Computed values

Task: estimate the r²SCAN+rVV10 result for an N atom (bonded to H and 2 C, and to Ru of the surface) of intact adsorbed HNEt2 on Ru(0001) (clean surface) (adsorbed at a surface density of 0.99 × 10¹⁴ per cm²).
Answer: bond length N-H 1.02 Å, shortest bond length N-C 1.48 Å, longest bond length N-C 1.49 Å, bond length N-Ru (to the surface) 2.24 Å and height above the adsorbate-free surface's top heavy atom 2.3 Å